Simulation summary

Sn on Si's site in Si2N2O [Cmc21] (net spin 1 μB at charge -1 and 0 μB at charge -2) was studied in DD-r²SCAN (remark: one charge is never the lowest (negative U); one vibration describes it poorly; such barriers missed their lab check, and real ones can be far lower), where its Eb,n (classical, CC diagram, q = -1 before capture) equals 0.17 eV, its Eb (Marcus), electron capture, q = -1 equals 0.02 eV and its Marcus hole-capture barrier, q = -2 equals 1.30 eV.